1T-CrSe$_2$
functional: vdW-DF-cx
net spin moment: 0.73 μB/atom

ordered PbHf$_{0.5}$Zr$_{0.5}$O$_3$ (space group R3m)
functional: PBEsol
cell volume per atom: 14.3 Å^3/atom